First-principles data

Within B3LYP, Fe-site Ni in Fe2TeSO8F2 (C2, No. 5) (1-in-4 replacement) is found to have a computed widest gap near the Fermi level of 2.657 eV, a computed gap between filled and empty levels of 2.657 eV, a net spin moment of the cell of 4 μB and a largest spin moment on one atom of 3.988 μB.

Within HSE06@PBE, GaY2N3 (P3m1, No. 156) is found to have a computed widest gap near the Fermi level of 2.036 eV and a computed gap between filled and empty levels of 2.036 eV.

CaMgTe2 (P3m1, No. 156) (ε_biaxial = +1.2%, strain plane (0001)) was studied in HSE06@PBE, where its computed widest gap near the Fermi level equals 3.018 eV and its computed gap between filled and empty levels equals 3.018 eV.

A neutral O interstitial in InGaO3 (R3c, No. 161) (calculated in a cell of 40 atoms) was studied in PBEsol, where its computed widest gap near the Fermi level equals 1.522 eV and its computed gap between filled and empty levels equals 1.522 eV. Experimentally, undoped InGaO3 (β-Ga2O3 type, C2/m) has a band gap of 3.3 eV (approximate).